DFT results

| Compound | Space group | Case | Method | Result | expt. |
|---|---|---|---|---|---|
| UCaO4 | I41/amd, #141 | treated as non-magnetic | DFT (r2SCAN) | density 7.69 g/cc; atomisation energy per atom 6.54 eV atom⁻¹ | UCaO4 (R-3m): density 7.45 g/cm³ |
| Pd5Se4 | P2 | - | DFT (r2SCAN) | density 7.66 g/cc; E_hull (compound itself excluded from the hull) 90 meV/atom; N(E_F) 0.44 per eV per atom | - |
| Hf5Ca12GeO24 | P-1, #2 | - | DFT (r2SCAN) | density 5.62 g/cc; E_hull (compound itself excluded from the hull) 30 meV/atom; atomisation energy per atom 6.45 eV atom⁻¹ | - |
| BaSc2S4 | Pnma | - | DFT (r2SCAN) | density 3.69 g/cc; E_hull (compound itself excluded from the hull) -20 meV/atom; atomisation energy per atom 5.43 eV atom⁻¹ | - |
| modderite (CoAs) | - | - | DFT (r2SCAN) | density 8.42 g/cc; E_hull (compound itself excluded from the hull) 17 meV/atom; atomisation energy per atom 3.99 eV atom⁻¹; N(E_F) 0.35 per eV per atom | density 8.22 g/cm³ (300 K) |
| Re3InN6 | R32, #155 | - | DFT (r2SCAN) | density 10.57 g/cc; E_hull (compound itself excluded from the hull) 21 meV/atom; atomisation energy per atom 5.46 eV atom⁻¹ | - |
| TaLiO2 | R3m, #160 | - | DFT (r2SCAN) | density 9.25 g/cc; atomisation energy per atom 6.32 eV atom⁻¹ | - |
| Cd2MgLi3Te3Br3 | Pmn21, #31 | - | DFT (r2SCAN) | density 4.04 g/cc; E_hull (compound itself excluded from the hull) 36 meV/atom; atomisation energy per atom 2.82 eV atom⁻¹ | - |
| Zr4GaSb | P-6m2 | - | DFT (r2SCAN) | density 7.36 g/cc; E_hull (compound itself excluded from the hull) 112 meV/atom; atomisation energy per atom 5.26 eV atom⁻¹; N(E_F) 0.27 per eV per atom | - |
| Bi11GdGe12Te36 | C2, #5 | - | r2SCAN+rVV10 | density 6.44 g/cc; E_hull (compound itself excluded from the hull) 19 meV/atom; atomisation energy per atom 3.08 eV atom⁻¹ | - |
| Pd3Au3Zn2Al4 | P4/mmm | - | DFT (r2SCAN) | density 10.63 g/cc; E_hull (compound itself excluded from the hull) 72 meV/atom; atomisation energy per atom 3.85 eV atom⁻¹; N(E_F) 0.25 per eV per atom | - |
| PbTeI6 | P-31c, #163 | - | DFT (r2SCAN) | density 4.95 g/cc; E_hull (compound itself excluded from the hull) 6 meV/atom; atomisation energy per atom 1.95 eV atom⁻¹ | - |
| La2CoOsAl4 | P21/m | - | DFT (r2SCAN) | density 6.61 g/cc; E_hull (compound itself excluded from the hull) 72 meV/atom; atomisation energy per atom 4.85 eV atom⁻¹; N(E_F) 0.41 per eV per atom | - |
| chalcopyrite ZnSiN2 | - | - | DFT (r2SCAN) | density 4.93 g/cc; E_hull (compound itself excluded from the hull) 7 meV/atom; atomisation energy per atom 4.89 eV atom⁻¹ | - |
| MgHf4Nb6Pb4C8 | P2/m | - | DFT (r2SCAN) | density 10.14 g/cc; E_hull (compound itself excluded from the hull) 52 meV/atom; atomisation energy per atom 6.62 eV atom⁻¹; N(E_F) 0.22 per eV per atom | - |
| ScTi5N3 | C2/m | - | DFT (r2SCAN) | density 4.72 g/cc; E_hull (compound itself excluded from the hull) 45 meV/atom; atomisation energy per atom 6.06 eV atom⁻¹; N(E_F) 0.43 per eV per atom | - |